* Be2ScSi2Zr (P-3m1): DFT (r2SCAN) ΔHf -0.7 eV per atom
* Al17Ba7CuSe32 (P1): DFT (r2SCAN) ΔHf -1.4 eV per atom
* AuCu6O8 (P2/m): DFT (r2SCAN) ΔHf -0.6 eV per atom
* CReW (P63mc): DFT (r2SCAN) ΔHf 0.0 eV per atom
* GeO6Sr2Ti (P4/mmm): DFT (r2SCAN) ΔHf -3.0 eV per atom
* H4InKS4 (I-4): r²SCAN+rVV10 ΔHf -0.6 eV per atom
* Cd6GeHg3Li2Se8Te4 (P-4): r²SCAN+rVV10 ΔHf -0.6 eV per atom
* BaK2O16P4V2 (C2/m): r²SCAN+U ΔHf -2.7 eV per atom